{"formula": "Th2PON", "sg": "P3m1", "xc": "r2SCAN meta-GGA", "electron band mass [m0]": 1.17}
{"formula": "BaBrO2(ClO2)", "sg": "Cm", "xc": "DD-r²SCANH with spin-orbit coupling", "calculated band gap [eV]": 5.5}
{"formula": "SrLa4Ti4O15", "sg": "P3c1", "xc": "r²SCAN, of the electrons alone, at long wavelengths", "refractive index": 2.297, "birefringence magnitude": 0.172}
{"formula": "HfNb4SnC4", "sg": "R3m", "xc": "GGA-PBEsol", "enthalpy of formation [eV/atom]": -0.7}
{"formula": "Ca3Cd3H2", "sg": "P4mm", "xc": "r2SCAN meta-GGA", "volumetric mass density [g/cm3]": 4.44, "cohesion energy [eV/atom]": 2.21, "N(EF) [per eV per atom]": 0.509}
{"formula": "Na2Ra", "sg": "I4/mmm", "xc": "r2SCAN meta-GGA", "enthalpy of formation [eV/atom]": 0.0}
{"formula": "tetragonal SnF2", "xc": "rev-vdW-DF2, an upper bound", "E_nonpolar − E_polar [meV atom⁻¹]": 0.0, "polarisation reversal barrier [meV atom⁻¹]": 0.0}
{"formula": "KNa2H3", "sg": "P-3m1", "xc": "rev-vdW-DF2", "enthalpy of formation [eV/atom]": -0.2}